Calculated properties

r2SCAN predicts that a Zn atom (bonded to 4 O; 2.69 Å from the defect) at interstitial H (charge -1; as H on metal; nearest metals Zn at 1.7 Å, Zn at 1.8 Å, Zn at 2.3 Å, Zn at 2.4 Å and Zn at 2.7 Å) in non-crystalline Ga-Zn oxide of metal composition Ga:Zn = 1:1 (remark: not checked against measurements; a learned potential made the glass; usually not the lowest form at this charge; includes a lasting rearrangement of the glass; without the cell's charged background, about 0.2 eV higher per unit of positive charge; with the core hole its sign may differ) has an initial-state ΔBE(Zn 1s) vs. the Zn mean in the defect-free film of -0.41 eV and a Zn 1s binding energy shift in the initial-state approximation, relative to the same atom without the defect of -0.06 eV.
r2SCAN predicts that an O atom (bonded to 1 In and 3 Zn; 3.69 Å from the defect) at an O vacancy (charge +2; the missing O was bonded to 2 In, 1 Ga and 1 Zn; nearest metals In at 2.3 Å, In at 2.5 Å, Ga at 2.5 Å, Zn at 2.5 Å and In at 3.3 Å) in a-InGaZnO (In:Ga:Zn = 1:2:1) (remark: not checked against measurements; a learned potential made the glass; without the cell's charged background, about 0.2 eV higher per unit of positive charge; with the core hole its sign may differ) has an initial-state ΔBE(O 1s) vs. the O mean in the defect-free film of 0.69 eV and an O 1s binding energy shift in the initial-state approximation, relative to the same atom without the defect of 0.33 eV.
HSE06 gives Si on Ge's site next to interstitial F in diamond-cubic Ge [Fd-3m] (in its lowest form at each charge) a P_min (q = +1, EF at VBM), lowest principal value of the elastic dipole tensor Pij (P > 0 for expansion) of 2.9 eV, a middle of the three eigenvalues of the elastic dipole P, charge state q = +1, Fermi level pinned at the VBM, P > 0 for expansion of 2.9 eV and an elastic dipole tensor, max. principal value (q = +1, EF at VBM, > 0 for expansion) of 14.6 eV.
ωB97M-V/SMD//B3LYP-D4 predicts that the first transition state in the aqueous cleavage of the Si-O bond of Si(CF3)(OH)2-OSiH3 (a cluster model of a low-k film or a silane's monolayer) by F⁻ (3 further explicit waters, etchant at 1 mol/L, associative path; at this point: Si-F forms) has a Si–O(leaving group) Wiberg bond index of 0.71, a partial charge on the central Si from IAO population analysis of 1.77 e, an IAO-derived partial atomic charge on the O being displaced of -1.01 e and a Wiberg index for the partially formed Si-F bond of 0.14.
r2SCAN predicts that AlNTi₂(0001) surface [P6₃/mmc] (MAX-phase structure, 27.2 Å slab, relaxed in the 1×1 cell, cut between atomic planes 2.24 Å apart, with Ti outermost on one side and Al on the other, on the side cut with Ti outermost, for the Ti atom 2.31 Å below the outermost atom) (remark: r2SCAN probably overstates the clean faces' magnetism) has an outward displacement from the ideal bulk position of 0.00 angstrom, a displacement parallel to the surface from the ideal bulk site of 0.00 angstrom, a q_Bader of 1.32 e, a closest Ti-N contact of 2.073 angstrom and a site-resolved magnetic moment of 0.07 Bohr magnetons.
harmonic transition-state theory on r2SCAN+rVV10//rev-vdW-DF2 gives CCCHCC(ad) → CCCCC(ad) + H(ad) on Al/Co-terminated CoAl(110) precovered with 3.3 × 10¹⁴ I atoms/cm² (lateral cell area: 0.91 nm²) (remark: the same calculation in rev-vdW-DF2 missed its lab check on clean surfaces' barriers; the slab's lower magnetic state isn't used) a log10 of the forward rate coefficient in s⁻¹ at 200 °C of -9.1, a log10 of the forward rate coefficient in s⁻¹ at 300 °C of -5.1, a log10 of the forward rate coefficient in s⁻¹ at 400 °C of -2.2 and a log10(k_rev/s⁻¹) at 300 °C, per site at unit coverages of -2.3.
harmonic transition-state theory on RPBE//rev-vdW-DF2 gives the reaction Al(acac)I2* → Al(acac)I* + I* on Al/Cu-terminated η2-CuAl(001) (axes b < c < a) (acac: acetylacetonate) a log10 of the forward rate coefficient in s⁻¹ at 200 °C of 11.6, a log10 of the forward rate coefficient in s⁻¹ at 300 °C of 11.7, a log10 of the forward rate coefficient in s⁻¹ at 400 °C of 11.8, a log10(k_rev/s⁻¹) at 300 °C, per site at unit coverages of 4.7 and a reactive sticking coefficient at 300 °C (log10) of -5.1.
HSE06+D3(BJ)//r2SCAN+rVV10 gives adsorbed Mn cluster of size n = 2 on Si(111) whose top Si atoms each carry one H (lowest-energy motif found, surface reactions not excluded) (remark: the same calculation in r2SCAN+rVV10 missed its lab check; an atom lies within the surface; includes the cost of raising sunken adatoms to the surface; it reacts with the surface, and a lower structure may well be missing; its magnetic state differs between methods) a binding energy per atom relative to isolated adatoms (positive = bound) of 0.76 eV.
r2SCAN predicts that sodium diffusing by the vacancy mechanism in Al₃Ni₂ [P-3m1] (substitutional on the Ni site, paired with a Ni vacancy, chemical potentials limited by the elemental phases or spontaneous vacancy formation, competing compounds neglected) (remark: this method missed its lab check; an upper bound; diffusion in real samples may be far faster) has a Ni-rich activation energy for diffusion via equilibrium vacancies of 3.48 eV and an Al-rich activation energy for diffusion via equilibrium vacancies of 1.88 eV.
RPBE//r2SCAN+rVV10 predicts that the etch step *TaOF + *F → TaOF2(g) (the Ta is an adatom, and takes F from the terrace) on (110) surface of tantalum carrying 7.3 F per nm² on the terrace (A = 1.23 nm² per surface cell) (remark: not checked against measurements; a higher saddle may lie on the way; its electronic state is in doubt) has a reaction barrier of 0.86 eV and an activation energy of the reverse reaction, measured from the adsorbed products of 0.68 eV.
r2SCAN predicts that a Zn atom (bonded to 4 O; to 3 O without the defect; 3.12 Å from the defect) at an O vacancy (charge +2; the missing O was bonded to 1 In and 2 Zn; nearest metals In at 2.1 Å, Zn at 2.3 Å, Zn at 2.4 Å, Zn at 3.1 Å and Zn at 3.1 Å) in non-crystalline In-Zn oxide of metal composition In:Zn = 1:5 (remark: such values missed their lab check; a learned potential made the glass) has a C_Q (e²qQ/h) of ⁶⁷Zn of 37.6 MHz and an electric field gradient asymmetry parameter of 0.24.
LAK on r2SCAN geometries predicts that a Ga atom (bonded to 6 O at 1.92 to 2.26 Å) in a-InGaZnO (In:Ga:Zn = 1:4:1) (defect-free quenched configuration #8) (remark: such values missed their lab check; a learned potential made the glass) has a quadrupole interaction constant C_Q of the ⁷¹Ga nucleus of 20.9 MHz.
rev-vdW-DF2 gives the reaction Ni(cyclo[CCHCHCHCH])* → Ni* + cyclo[CCHCHCHCH]* on Ni/Si-terminated NiSi(010) (axes b < a < c) (remark: this method puts whole depositions too far uphill) a ΔE_rxn (species adsorbed separately) of -0.16 eV.
HSE06 on r2SCAN+rVV10 geometries predicts that a freestanding AlN thin film with (0001) orientation and 6 cation layers derived from the wurtzite structure (P63mc) (2×2 cell, with 1 × (Cl⁻ added on the positive face and H⁺ added on the negative face) per 33 Å² cell, faces named by its polarization as cut) (remark: not checked against measurements; the film left that phase as it relaxed, and what it became depends on the search; sensitive to the arrangement of H) has an E_vac(P+ face) − E_vac(P− face) of 4.08 eV.
CCSD(T)//ωB97X-D3(BJ) predicts that the gas-phase dissociative ionization e⁻ + Ti(iPr)Cl3 → Ti(iPr)Cl2⁺ + Cl + 2 e⁻ (remark: not checked against measurements; some of this molecule's thresholds have a large triples correction) has a thermochemical threshold at 0 K of 11.77 eV.
r2SCAN+rVV10 gives a gain peak (mostly the wag of CH2 bonded to C and two Mo) in the infrared difference spectrum (after less before, reacting groups only, field normal to the surface, 20 cm-1 line width) of the step Et* → CH2=CH2* + H* (earlier: Et is adsorbed alone) on bare Mo(110) (1.1 nm² cell) (remark: such values missed their lab check in r2SCAN+rVV10; the product may have lower forms) a harmonic normal-mode frequency of 1038 1/cm.
PBEsol on rescaled r2SCAN geometries gives a freestanding [100]-oriented nanowire, 0.82 nm in diameter, of HfSi₂ [Cmcm] (periodic Hf₄Si₈ cell of 12 atoms, current parallel to the wire, at 300 K) (remark: not checked against measurements; partly reconstructed from the ideal cut) a conductance in the ballistic limit (Fermi energy shifted by -0.2 eV) of 3.58 G₀, a conductance in the ballistic limit (Fermi energy shifted by -0.1 eV) of 3.39 G₀, a conductance in the ballistic limit (Fermi energy shifted by +0.1 eV) of 2.99 G₀ and a conductance in the ballistic limit (Fermi energy shifted by +0.2 eV) of 3.00 G₀.
r2SCAN+rVV10 gives the reaction O-GaMe2* + AcOH → O-GaMe(OAc)* + CH4 (co-reactant's ligand exchange; following O-H* + GaMe3 → O-GaMe2* + CH4; the grafted Ga is bonded to one O and one OH of the surface) on (101)-oriented alpha-cristobalite SiO₂ with a silanol number of 4.9 OH/nm2 (all single silanols) (lateral cell size 1.63 nm²) a saddle-point distance R(H···C) of the bond formed in the reaction of 1.40 angstrom, a saddle-point distance R(Ga···O) of the bond formed in the reaction of 1.97 angstrom, a TS bond length of the scissile O-H bond of 1.27 angstrom, a TS bond length of the scissile Ga-C bond of 2.11 angstrom and a lower bound on the imaginary frequency of the transition state of 1103 1/cm.
B3LYP-D4/C-PCM predicts that the first transition state in the aqueous cleavage of the Si-Si bond of SiH(SiH3)2-SiH3 (a cluster model of silicon) by F⁻ (no further explicit waters, etchant at 1 mol/L, associative path; at this point: Si-F forms) has an internuclear distance of the scissile Si–Si bond to the leaving group of 2.328 angstrom, a magnitude of the imaginary vibrational frequency of 82 1/cm, a length of the forming Si–F bond of 2.276 angstrom and a ∠(forming bond, bond to LG) of 74 deg.
BEEF-vdW on rev-vdW-DF2 geometries gives an ordered monolayer of the phosphonic acid C6H7O3P (R-PO(OH)2 → RPO3H* + H*, R = phenyl, H* on a surface anion) on bare tetragonal SrTiO3(001), TiO2-ended (remark: not checked against measurements; a small difference, which magnifies errors; at one density or more, not every molecule is bonded to the surface; at one density or more, protons moved, so the layer isn't quite the equation's product) an energy change per molecule added on taking the packing density from 3.30 to 4.95 per nm² (negative if energy is released) of -0.3 eV.
PBE0-D3(BJ)/SMD//B3LYP-D4 predicts that the aqueous cleavage of the Ge-Ge bond of GeH(OH)2-GeH3 (a cluster model of germanium) by F⁻ with NH4⁺ (3 further explicit waters, etchant at 1 mol/L, its parts already together, direct path with no adduct) (remark: this method missed its lab check; the change with temperature is unreliable; ωB97M-V's barriers for Ge and SiGe are far above those from measured etch rates) has a log10(k_Eyring/s⁻¹) per bond at 80 °C with 1 mol/L pre-associated etchant of -6.4.
ωB97X-D3(BJ) gives the reactant complex of the gas-phase protolysis Ti(NH2)CpCl2 + NH3 → Ti(NH2)2CpCl + HCl (spin-zero state) a d(H–Cl) for the bond formed by the reaction of 2.71 angstrom and a Mayer bond order (MBO) of the H–Cl bond created during the reaction of 0.00.
r2SCAN predicts that an O atom (bonded to 3 In and 1 Zn; 3.51 Å from the defect) (the lower in shift of 2 such) at an O vacancy holding one H (charge -1; as H on metal; the missing O was bonded to 3 In; nearest metals In at 1.8 Å, In at 2.1 Å, In at 2.7 Å, In at 3.5 Å and In at 3.6 Å) in non-crystalline In-Zn oxide of metal composition In:Zn = 2:1 (remark: not checked against measurements; a learned potential made the glass; it may ionize in a larger cell; metals trap two of the electrons, and in HSE06 such forms are almost never as stable as charge +1; without the cell's charged background, about 0.2 eV higher per unit of positive charge; with the core hole its sign may differ) has an initial-state ΔBE(O 1s) vs. the O mean in the defect-free film of -0.31 eV and an O 1s binding energy shift in the initial-state approximation, relative to the same atom without the defect of -0.05 eV.
r2SCAN+rVV10 predicts that the band of the bend of OH bonded to two Hf (the lower in wavenumber of 2 such; 2 modes per cell) at the reacting site before the step O-H* + MoF6 → O-MoF5* + HF on hydroxylated monoclinic HfO₂(-111) slab carrying 2.3 bridging and 2.3 terminal OH groups per square nanometer (A_cell = 1.3 nm²) (remark: such values missed their lab check in r2SCAN+rVV10; other bonds also changed, which the equation doesn't show) has a lowest harmonic normal-mode frequency within the band of 925 1/cm and a harmonic wave number of the uppermost mode in the band of 946 1/cm.
LAK on r2SCAN geometries predicts that a Zn atom (bonded to 2 O; to 3 O without the defect; 1.44 Å from the defect) at an O vacancy (charge 0; the missing O was bonded to 4 Zn; nearest metals Zn at 1.4 Å, Zn at 1.4 Å, Zn at 1.7 Å, Zn at 3.1 Å and Zn at 3.4 Å) in non-crystalline Ga-Zn oxide of metal composition Ga:Zn = 1:2 (remark: such values missed their lab check; a learned potential made the glass) has a C_Q (e²qQ/h) of ⁶⁷Zn of 40.9 MHz.
ωB97M-V/SMD//B3LYP-D4 gives the intermediate in the aqueous cleavage of the Ge-Ge bond of GeH2(GeH3)-GeH3 (a cluster model of germanium) by OH⁻ (4 further explicit waters, etchant at 1 mol/L, direct path with no adduct; at this point: with the bond broken and a new group on the center) a partial charge on the central Ge from IAO population analysis of 0.68 e, an IAO-derived partial atomic charge on the Ge being displaced of -0.38 e and a WBI of the newly formed Ge–O bond of 0.71.
DD-r2SCAN predicts that silicon-site niobium (NbSi) in zinc-blende Si₀.₅Ge₀.₅ (atomically ordered alloy, global-minimum geometry for each charge state q) (remark: not checked against measurements) has a one third of the trace of the isotropic elastic dipole tensor, Tr(P)/3, in the -1 charge state with the Fermi energy at the valence-band edge (positive if the defect expands the lattice) of 6.2 eV.
PBEsol ΔSCF on r2SCAN+rVV10 geometries predicts that a surface O atom (bonded to H and Zr; accepting an H bond from O; 0.3 Å above the adsorbate-free surface's top heavy atom) beside intact adsorbed H2O on OH-terminated m-ZrO₂(-111) (4.5 bridging OH nm⁻²) (at a coverage of 0.75/nm²) (remark: its lab check passed, but had no case like this; a bond of the surface opens) has a BE(O 1s) relative to E_vac of the surface prior to adsorption (single-line experimental calibration) of 535.98 eV and a ΔBE(O 1s) vs. the substrate peak of 1.15 eV.
r2SCAN with HSE06 band edges predicts that Bi substituting for Al in YAl₃N₄ [Cm] (ordered-alloy cell, site 2a, N coordination number 4, mean interatomic distance to these N atoms 1.96 Å) has a zero-phonon transition energy for electron capture by the q = +1 defect of 2.22 eV, a dFC (electron capture, initial charge state +1) of 0.63 eV, an average phonon energy ⟨ħω⟩ for electron trapping at a defect of charge +1 of 63 meV, a Huang–Rhys factor (lower bound) for electron capture in the +1 charge state of 10.0, a configuration-coordinate crossing-point barrier for electron capture by the +1 charge state of 1.01 eV and a free-to-bound emission linewidth at 300 K (electron capture in charge state +1) of 0.51 eV.
harmonic transition-state theory on optB88-vdW//rev-vdW-DF2 gives the reaction CH3CH(CH3)OH* → CH3CH(CH3)O* + H* on Ru(0001) precovered with 1.3 hfac per nm² (1.59 nm² cell, hfac: hexafluoroacetylacetonate) (remark: the same calculation in rev-vdW-DF2 missed its lab check on clean surfaces' barriers; the barrier may be too high, as the path starts above the reactants' lowest state; may be too fast, as any rise to the separated fragments isn't counted) a log10 of the forward rate coefficient in s⁻¹ at 200 °C of 3.5, a log10 of the forward rate coefficient in s⁻¹ at 300 °C of 5.2 and a log10 of the forward rate coefficient in s⁻¹ at 400 °C of 6.4.
r2SCAN on r2SCAN+rVV10 geometries gives an N atom (bonded to 2 C and Hf) of intact adsorbed Hf(NEtMe)4 on bare, distorted (100) surface of cubic TaN (at a coverage of 0.65/nm²) (remark: the thin slab distorts; the surface is metastable, as it has a lower form) a ground-state partial charge on N from Bader analysis of -1.31 e.
r2SCAN + T-matrix and Boltzmann transport predicts that an interstitial copper atom (Cuᵢ) in α-Al₂O₃ (net charge +2, 1 unpaired e⁻, 1E20 defects/cc, temperature 300 K, relaxation-time approx., free-carrier scattering omitted) (remark: this method missed its lab check on dopants that give free carriers; the defect's scattering is probably a little low; leaves out scattering by the defect's spin or reorientation) has a phonon frequency f_50 at 50% of the accumulated κph of 5.3 THz and a MFP below which phonons contribute 50% of the lattice thermal conductivity of 29 nm.